Calculated properties

* the third intermediate in the aqueous cleavage of the Si-O bond of Si(OH)3-OSi(OH)3 (a cluster model of SiO2) by HF, 1 further explicit water, etchant at 1 mol/L, associative path; at this point: adduct: B3LYP-D4/C-PCM distance between the central Si and the leaving O 1.992 Å, length of the new Si-F bond 1.674 Å, ∠(new ligand–central atom–leaving group) 177 °
* first transition state in the aqueous cleavage of the Si-O bond of Si(OH)2-O in the ring Si(OH)2O(SiH2O)3 (a cluster model of SiO2) by two HF, 3 further explicit waters, etchant at 1 mol/L, its parts already together, associative path; at this point: Si-F forms: B3LYP-D4/C-PCM distance between the central Si and the leaving O 1.635 Å, unsigned wavenumber of the imaginary mode 131 cm-1, length of the partially formed Si-F bond 2.146 Å, ∠(forming bond, bond to LG) 83 °
* the third transition state in the aqueous cleavage of the Si-O bond of Si(OH)2F-OSi(OH)3 (a cluster model of SiO2) by HF, 6 further explicit waters, etchant at 1 mol/L, associative path; at this point: Si-O breaks: B3LYP-D4/C-PCM distance between the central Si and the leaving O 2.207 Å, unsigned wavenumber of the imaginary mode 121 cm-1
* first intermediate in the aqueous cleavage of the Si-O bond of Si(CH3)2(OH)-OSi(OH)3 (a cluster model of a low-k organosilicate) by H2PO4⁻, 3 further explicit waters, etchant at 1 mol/L, associative path; at this point: adduct: B3LYP-D4/C-PCM distance between the central Si and the leaving O 1.758 Å
* intermediate 1 in the scission of the Si-O bond of SiO2 (cluster model Si(OH)2F-OSiH3) by HF in an aqueous medium, 2 further explicit waters, etchant at 1 mol/L, associative path; at this point: adduct: B3LYP-D4/C-PCM distance between the central Si and the leaving O 1.659 Å
* the gas-phase protolysis SiF3OCH3 + CH3OH → SiF2(OCH3)2 + HF: ωB97X-D3(BJ) Si-O distance (new bond, first product) 1.61 Å, MBO of the newly formed Si–O bond in product 1 1.24, q_Si (Hirshfeld, product 1) 0.60 e, length of the newly formed H–F bond in the second product 0.93 Å, Mayer bond order of the second product's new hydrogen–fluorine bond 0.97
* first intermediate in the aqueous cleavage of the Si-O bond of Si(NH2)2(OH)-OSiH3 (a cluster model of silicon oxynitride) by HF with H3PO4, 3 further explicit waters, etchant at 1 mol/L, its parts already together, associative path; at this point: adduct: B3LYP-D4/C-PCM distance between the central Si and the leaving O 1.650 Å, length of the new Si-F bond 1.725 Å, ∠(new ligand–central atom–leaving group) 93 °
* the first transition state in the aqueous cleavage of the Si-O bond of SiH2(SiH3)-OH (a cluster model of silicon) by F⁻, 3 further explicit waters, etchant at 1 mol/L, associative path; at this point: Si-F forms: B3LYP-D4/C-PCM distance between the central Si and the leaving O 1.690 Å, unsigned wavenumber of the imaginary mode 114 cm-1, length of the partially formed Si-F bond 2.261 Å, ∠(forming bond, bond to LG) 79 °
* second transition state in the aqueous cleavage of the Si-O bond of Si-OH at a corner of the cube Si8O12, whose other corners bear H (a cluster model of SiO2) by HF, 3 further explicit waters, etchant at 1 mol/L, associative path; at this point: 2 H transfers: B3LYP-D4/C-PCM distance between the central Si and the leaving O 1.671 Å, unsigned wavenumber of the imaginary mode 276 cm-1
* first intermediate in the aqueous cleavage of the Si-O bond of Si(OH)F2-OSi(OH)3 (a cluster model of SiO2) by HO2⁻ (keeping its O-O bond), 3 further explicit waters, etchant at 1 mol/L, associative path; at this point: adduct: B3LYP-D4/C-PCM distance between the central Si and the leaving O 1.653 Å
* the third intermediate in the aqueous cleavage of the Si-O bond of SiF3-OHf(OH)3 (a cluster model of a silicate of Hf) by water (helped by H3PO4), 3 further explicit waters, etchant at 1 mol/L, associative path; at this point: adduct: B3LYP-D4/C-PCM distance between the central Si and the leaving O 1.795 Å
* INT3 species formed when water cleaves the Si-O bond of the SiO2 cluster model SiF3-OSi(OH)3 in aqueous solution, 1 further explicit water, in pure water, associative path; at this point: adduct: B3LYP-D4/C-PCM distance between the central Si and the leaving O 1.885 Å